DFT results

orthorhombic In2PdCa (001) surface (space group Cmcm), d_slab = 7.7 Å | vdW-DF2 (remark: doubtful) | density of states within about 0.2 eV of the Fermi energy 0.670 states/eV per atom
tetragonal In3AuZr4 (space group P4/mmm) | vdW-DF3-opt1 | density of states within about 0.2 eV of the Fermi energy 0.718 states/eV per atom
Au2SiTe4, (101) surface slab, ~10 Å thick, indexed on the ordered crystal's axes, outermost Te replaced by S | HSE06 | density of states within about 0.2 eV of the Fermi energy 0.395 states/eV per atom
cubic PtLa (space group Fm-3m) | OFR2 | density of states within about 0.2 eV of the Fermi energy 0.539 states/eV per atom | mean carrier speed at the Fermi energy 6.795 10⁵ m/s
tetragonal Cu2Nb (space group I4/mmm) | r2SCAN+SOC | density of states within about 0.2 eV of the Fermi energy 0.709 states/eV per atom | mean carrier speed at the Fermi energy 5.783 10⁵ m/s
tetragonal Al4FeSc2Ge2 (space group I4/mmm) | N12-SX | density of states within about 0.2 eV of the Fermi energy 0.297 states/eV per atom
ScCu2Al (space group Fm-3m), (110) surface, 6.5 Å film | SOGGA | density of states within about 0.2 eV of the Fermi energy 0.572 states/eV per atom
tetragonal Au3Ni (110) surface (space group P4/mmm), d_slab = 4.1 Å | HSE06 | density of states within about 0.2 eV of the Fermi energy 0.299 states/eV per atom | spin polarisation near the Fermi level 1.01 % | largest atomic spin magnetic moment 0.981 μ_B